Computed values

According to PBEsol, H4Pb2CuO4Cl2 (P4mm) has a lattice parameter a of 5.823 angstrom and a unit cell dimension c of 5.464 angstrom. In the lab, it shows a = 5.87, c = 5.494 Å (diaboleite).